DFT results

evGW0 run on NaBa(CO3)F (space group P-6m2, No. 187) finished: calculated bandgap = 7.01 eV